HSE06 + SOC run on sodalite-type Mg4P6N12S, conduction electrons finished: (S²σ/τ)_max at T = 900 K subject to abs(S) ≥ 100 μV/K = 13 ×10¹⁰ W/(m K² s)
r2SCAN + SOC run on Ag2SnTe3 in Cmc21, electrons (remark: The undoped crystal's own electrons and holes change the coefficient by 10 μV/K or more up to 10¹⁹ per cm³ at 600 K and up to 10²⁰ at 900 K, and the second set's often at heavier doping and lower temperature too. Those values hang on the gap, and on giving electrons and holes the same relaxation time. r2SCAN usually makes a gap too narrow. HSE06 gives these bands a gap of 0.38 eV) finished: (S²σ/τ)_max at T = 300 K subject to abs(S) ≥ 100 μV/K = 7.2 ×10¹⁰ W/(m K² s)